First-principles data

Formula; Symmetry; Method; Remark; Formation enthalpy [eV atom⁻¹]
monoclinic Sr2Pd4BiSb; C2/c; GGA-PBEsol; -; -0.67
tetragonal Zr4IrGa; I422; optB88-vdW; doubtful: it includes the strain energy of another functional's geometry; -0.54